Simulation summary

Calculations on the (100) surface of Ge₂LaMnPd (space group No. 119) (6.4 Å slab) with PBEsol yield a mean distance to the nearest neighbour of 2.582 Å, a distance between the film's outermost nuclei of 4.420 Å and a shortest distance between two atoms of 2.407 Å.

Calculations on a Bi substitutional on Pt (BiPt) in PtSe₂ (space group No. 166) (1 out of 8) with r2SCAN+rVV10 yield a substitution energy of 1.26 eV.

Calculations on AuCo₈ (space group No. 139) with HISS yield a net moment of 1.62 μB/atom.

Calculations on the (001) surface of SrCaInN (space group Cmcm) (4.9 Å film) with HSE06 yield an ionization energy of 2.75 eV.

With PET-MAD-S 1.6 (machine-learned potential), we obtain for CdSe₃Sn₅Te₃ (space group No. 1) an energy of formation of -0.38 eV/atom.

Calculations on P₄RuSn₄ (space group No. 1) with HSE06 yield an energy of formation of -0.21 eV/atom.

Calculations on the (112̄0) surface of MgPt₂Si₂Y (space group No. 164) (10.5 Å slab) with r²SCAN yield a mean distance to the nearest neighbour of 2.554 Å, a distance between the film's outermost nuclei of 8.886 Å and a shortest distance between two atoms of 2.362 Å.

With PET-OMat-S (machine-learned potential), we obtain for a neutral Mn-site vacancy (v_Mn) in MnTiV₂ (space group No. 71) (36-atom supercell, elemental reference states) a defect formation energy of 2.38 eV.

Calculations on HfIrCoIn (space group F-43m) with HSEsol yield a computed band gap of 0.00 eV.

Calculations on Rh substituting for Au in beta-Ti3Au (space group Pm-3n) (1 in 8) with revTPSS yield a density of states within about 0.4 eV of the Fermi level of 1.146 states/eV per atom.

Calculations on neutral antisite Au on the La sublattice (AuLa) in Au₃La₂Zn₆ (space group No. 157) (33 atoms per supercell) with HSE06 yield a density of states within about 0.4 eV of the Fermi level of 0.422 states/eV per atom.

With r²SCAN, we obtain for the (110) surface of Cl₂I₄Rb₂Tc (space group No. 12) (18.3 Å slab) a work function of 5.44 eV.

With r²SCAN, we obtain for a neutral Ti-site vacancy (VTi) (site 5 of 6) in CNTi₂ (space group No. 156) (48 atoms per supercell) a mean outward shift of the defect site's first shell of neighbours of 0.075 Å and a largest shift of a host atom of 0.102 Å.

Calculations on the (10-10) surface of TiTa6Nb2 (space group P-3m1) (8.0 Å film) with rev-vdW-DF2 yield a work function of 4.18 eV.

Calculations on CaCuMg₅Zn (space group No. 44) with r²SCAN yield a volume of 22.1 Å³/atom.

Calculations on Au substituting for Pt (site 2 of 4) in TiPt4Ni3Si8 (space group Pm) (1 in 8) with HSE06 yield a density of states within about 0.4 eV of the Fermi level of 0.289 states/eV per atom.

Calculations on Cu₂GeS₂Te (space group No. 44) with r²SCAN yield an energy of formation of -0.31 eV/atom.

With SG4, we obtain for the (11-20) surface of Ca4Se3 (space group R-3m) (10.3 Å film) (remark: doubtful: it includes the strain energy of another functional's geometry) a surface energy of 0.74 J/m2.

Calculations on a Si substitutional on P (SiP) in AlGa₂InP₄ (space group No. 82) (1 out of 16) with r2SCAN+D3(BJ) (remark: doubtful) yield a substitution energy of 2.18 eV.

With PET-OMAD-S+D3(BJ) (machine-learned potential), we obtain for Al₅Sb₃Se₃ (space group No. 25) a bulk modulus of 37 GPa.

With r2SCAN-L, we obtain for a Ga substitutional on Fe (GaFe) in Al₆Fe (space group No. 63) (1 out of 4) (remark: doubtful: it includes the strain energy of another functional's geometry) a substitution energy of 2.88 eV.

Calculations on the (001) surface of Mo₂Si₆W (space group No. 69) (6.8 Å slab) with r²SCAN yield a work function of 4.20 eV.

With HSE06, we obtain for SrAl2S4 (space group I422) a lattice constant a of 7.499 Å, a lattice constant c of 5.886 Å, a density of 2.708 g/cm³, a mean distance to the nearest neighbour of 2.387 Å and a mean distance from Al to its 4 nearest neighbours of 2.255 Å.

With PBEsol, we obtain for ordered LaP₀.₂As₀.₈ (space group No. 71) (remark: without LO-TO splitting) a top optical phonon of 233 cm-1.

Calculations on a Ga substitutional on Ge (GaGe) (site 12 of 13) in Ge₁₃Sn (space group No. 1) (1 out of 26) with PBEsol yield a density of states within about 0.4 eV of the Fermi level of 0.141 states/eV per atom.

Calculations on the (100) surface of B₂NP (space group No. 31) (7.2 Å slab) with PBEsol yield an ionization energy of 5.73 eV.

Calculations on a Si substitutional on Sb (SiSb) in ordered AlAs₀.₅Sb₀.₅ (space group No. 12) (1 out of 18) with LDA (remark: doubtful: it includes the strain energy of another functional's geometry) yield a substitution energy of 0.63 eV.

Calculations on N₂SiSnTi₄ (space group No. 187) with HSE06 yield a density of states within about 0.4 eV of the Fermi level of 0.436 states/eV per atom.

Calculations on a Co substitutional on Rh (CoRh) (site 1 of 2) in Al₁₆Rh₇Ti₆ (space group No. 225) (1 out of 7) with HSE06 yield a density of states within about 0.4 eV of the Fermi level of 0.443 states/eV per atom.

With mBEEF, we obtain for the (001) surface of AgCl₃Na₂ (space group No. 71) (11.7 Å slab) an electron affinity of 2.29 eV.

Calculations on Pt substituting for Co (site 3 of 5) in Co5Pd4Ni (space group P3m1) (20% Pt) with HSE06 yield a density of states within about 0.4 eV of the Fermi level of 0.400 states/eV per atom, a spin polarisation near the Fermi level of -36.22 %, a net spin moment of the cell of 10.92 μB and a largest spin moment on one atom of 2.363 μB.

Calculations on I₆MnSbTl (space group No. 149) with r2SCAN+rVV10 yield a mean electron mass of 1.29 m_e.